Computed values

At the r2SCAN+rVV10 level, Ba₂InO₆Pb [Fm3̄m] shows a formation energy from the elements of -2.03 eV atom⁻¹.
According to DFT-r2SCAN, BaCu2TiTe4 [P3121] has a ρ_calc of 5.49 g cm⁻³, a formation energy ΔEcp relative to the most competing phases of 101 meV atom⁻¹ and an atomization energy per atom of 3.75 eV atom⁻¹.
At the r2SCAN+DMFT at 600 K with a fixed double counting level, BCoNi [Fmmm] (double counting: fixed, bands: r2scan, kelvin: 600) shows a relative change in resistivity for a tenfold reduction in the assumed scattering rate of 74 %.
At the DFT-r2SCAN level, the (100) surface of Y2HfO5 [C2/c] (remark: perhaps lowered by a distortion) shows a surface formation energy of 1.36 J/m².
At the DFT-r2SCAN level, B₂Re₂Ta₃ [Cmmm] shows a K0 of 314 GPa.
At the r2SCAN+rVV10 level, Bi₂FO₃ [Amm2] shows a formation energy from the elements of -1.42 eV atom⁻¹.
According to DFT-r2SCAN, N₄SrTi₃ [R3̄m] has a width of the transparency window above the lowest plasmon of 0.00 eV, a width of the energy window where the principal components of Re ε differ in sign of 0.00 eV, a CIE 1976 a,b chroma of 12, a L* value of 49, a CIELAB red–green component of 4 and a b* color value (+ yellow, − blue) of -11.
According to r2SCAN+rVV10, GaNaTe₃ [Pnma] has a magnetization M of 0.00 μ_B/atom.
At the r2SCAN+rVV10 level, NiAs-type magnesium telluride [P6₃/mmc] shows a ρ_calc of 4.85 g cm⁻³, a formation energy ΔEcp relative to the most competing phases of 23 meV atom⁻¹ and an atomization energy per atom of 3.17 eV atom⁻¹. As measured, MgTe (phase not stated) has a density of 3.86 g/cm³ and a cohesive energy of 132 kcal/mol (four-coordinate structure).
According to DFT-r2SCAN, the (210) surface plane of Al₂₀Fe₇Ga₄ [Pm3̄] (ISPIN = 1) (remark: may be polar) has a surface formation energy of 1.66 J/m².
According to r2SCAN+rVV10, TmAgSn [F-43m] (remark: 4f moments left out) has a magnetization M of 0.00 μ_B/atom.
At the r2SCAN+rVV10 level, F₄GaH₂K₂Na [I4/mmm] shows a modulus of rigidity of 26 GPa and a modulus of elasticity of 66 GPa.
According to DFT-r2SCAN, Cl₄H₂SZn₄ [Cmc2₁] has a V/N of 23.6 Å³/atom.
According to r2SCAN+rVV10, Lu₂S₄Zn [P3̄m1] has a V/N of 22.2 Å³/atom.
At the DFT-HSE06 level, Al₆O₁₆Sr₄W [I4̄] shows a computed minimum vertical gap between the valence and conduction bands of 5.22 eV.
According to r2SCAN+rVV10, TiNb5 [P-3m1] has a largest atomic magnetic moment of 0.52 μ_B, a saturation magnetisation μ_0M_s of 0.10 T, a modulus of the electron spin polarization P(EF) of 9 % and an energetic preference for ferromagnetism over the lowest-lying alternative ordering of 10 meV per magnetic atom.